Simulation summary

| formula | case | functional | remark | net GPC (Si, 400 °C) [atoms/nm²] | net GPC (Ti, 400 °C) [atoms/nm²] |
|---|---|---|---|---|---|
| thermal ALD of TiSi2 on Si/Ti-terminated C54-TiSi2(131) (axes a < b < c) from Ti(N(CH3)2)4, then SiCl4, then H2 | doses: 10 Pa for 2 s then 100 Pa for 10 s then 100 Pa for 10 s, with 5 s purges | a mean-field microkinetic model on RPBE//rev-vdW-DF2 (worse than guessing on published processes) | this model missed its lab check; the model has no sink for the precursor's carbon, so any that stays limits growth; saturation is unsure, as dense layers rebuild the surface; no growth of TiSi2; that may be false, as this functional puts deposition too far uphill | 0.00 | 0.00 |